Calculated properties

With r²SCAN, we obtain for Zr2Pt2Ge in P4/mbm an interband part of Im ε(ω) at a photon energy of 0.5 eV of 28, an interband part of Im ε(ω) at a photon energy of 0.75 eV of 51, an interband part of Im ε(ω) at a photon energy of 1 eV of 37, an interband part of Im ε(ω) at a photon energy of 1.25 eV of 34, an interband part of Im ε(ω) at a photon energy of 1.5 eV of 31 and an interband part of Im ε(ω) at a photon energy of 2 eV of 27.
With r²SCAN, we obtain for Ga2InPd8 in Immm, No. 71 an interband part of Im ε(ω) at a photon energy of 3 eV of 9.6 and an interband part of Im ε(ω) at a photon energy of 5 eV of 4.9.
With r²SCAN, we obtain for Ga9Ir2Sr3 in Immm, No. 71 an interband part of Im ε(ω) at a photon energy of 0.5 eV of 46, an interband part of Im ε(ω) at a photon energy of 0.75 eV of 35, an interband part of Im ε(ω) at a photon energy of 1 eV of 31, an interband part of Im ε(ω) at a photon energy of 1.25 eV of 30, an interband part of Im ε(ω) at a photon energy of 1.5 eV of 28 and an interband part of Im ε(ω) at a photon energy of 2 eV of 20.
Calculations on Y4ScRh5 in P4/mmm with r²SCAN yield an interband part of Im ε(ω) at a photon energy of 3 eV of 8.3 and an interband part of Im ε(ω) at a photon energy of 5 eV of 9.7.
Calculations on Ga5LiRh in P4/mmm, No. 123 with r²SCAN yield an interband part of Im ε(ω) at a photon energy of 3 eV of 14 and an interband part of Im ε(ω) at a photon energy of 5 eV of 7.0.
With r²SCAN, we obtain for Ga2HfMo2 in P4/mbm, No. 127 an interband part of Im ε(ω) at a photon energy of 0.5 eV of 37, an interband part of Im ε(ω) at a photon energy of 0.75 eV of 29, an interband part of Im ε(ω) at a photon energy of 1 eV of 19, an interband part of Im ε(ω) at a photon energy of 1.25 eV of 19, an interband part of Im ε(ω) at a photon energy of 1.5 eV of 20 and an interband part of Im ε(ω) at a photon energy of 2 eV of 18.
Calculations on Ba2Mg3Pd2 in C2/m with r²SCAN yield an interband part of Im ε(ω) at a photon energy of 0.5 eV of 57, an interband part of Im ε(ω) at a photon energy of 0.75 eV of 51, an interband part of Im ε(ω) at a photon energy of 1 eV of 37, an interband part of Im ε(ω) at a photon energy of 1.25 eV of 26, an interband part of Im ε(ω) at a photon energy of 1.5 eV of 19 and an interband part of Im ε(ω) at a photon energy of 2 eV of 10.
With r²SCAN, we obtain for Y2Pt2Ga in Immm an interband part of Im ε(ω) at a photon energy of 0.5 eV of 51, an interband part of Im ε(ω) at a photon energy of 0.75 eV of 30, an interband part of Im ε(ω) at a photon energy of 1 eV of 28, an interband part of Im ε(ω) at a photon energy of 1.25 eV of 22, an interband part of Im ε(ω) at a photon energy of 1.5 eV of 19 and an interband part of Im ε(ω) at a photon energy of 2 eV of 13.